ZrNi2Si5 in I4/mmm was studied in MACE-MPA-0 (machine-learned potential), where its heat of formation equals -0.29 eV atom⁻¹.
TiMnCo4Sn2 in P4/nmm was studied in LDA (remark: doubtful: it includes the strain energy of another functional's geometry), where its heat of formation equals -0.20 eV atom⁻¹.
LaFeSnN in P4/nmm, tetragonal (ferromagnetic) was studied in PBEsol, where its heat of formation equals -0.60 eV atom⁻¹.
Within r2SCAN+D4, Sb₂S₂Se in R3̄m, rhombohedral is found to have a heat of formation of -0.27 eV atom⁻¹.
Within mBEEF, calcium thioaluminate (CaAl₂S₄) in I4/m, tetragonal (remark: doubtful: it includes the strain energy of another functional's geometry) is found to have a heat of formation of -1.56 eV atom⁻¹.
CaGe₄O₉ in C2, monoclinic was studied in PBEsol, where its heat of formation equals -2.00 eV atom⁻¹.
Within PBEsol, Ba2Pt3CuSn4 in P-4m2 is found to have a heat of formation of -0.71 eV atom⁻¹.
Within r2SCAN, Ta9S8 in P1 is found to have a heat of formation of -0.84 eV atom⁻¹.